compound, space group, method, formation energy [eV/atom]
Ba3Nb2Re2O12, Pn-3m, HSE, -2.50
Ti2SnO6, P4_2/mnm, r2SCAN+rVV10, -2.87
In2W2O5, P2_1/c, r²SCAN, -1.72
RhTiS3, P1, r2SCAN+rVV10, -1.14
Sc4Mg3Ag3, P4/mmm, r²SCAN, -0.16
NaMnGe, P4/nmm, r²SCAN, -0.18
Bi2Mo2O7, Fd-3m, r2SCAN+rVV10, -1.74
Sc4Ni2In3Si, Pmma, r²SCAN, -0.57
BaNi2HfO6, Cm, r2SCAN+U, -2.31
FeGeF7, Imma, r2SCAN+U+rVV10, -2.59
Sr2InO3I, P4/nmm, r2SCAN+rVV10, -2.43
Ga2Ge7, P-3m1, r²SCAN, 0.02
AlCr7O12, P3, r2SCAN+U, -2.46
Co2PdPtGe2, Amm2, GGA-PBEsol, -0.23
Mn3Pb, Cmcm, r²SCAN, 0.13
Ge3SiTe5, P31m, r2SCAN+rVV10, -0.07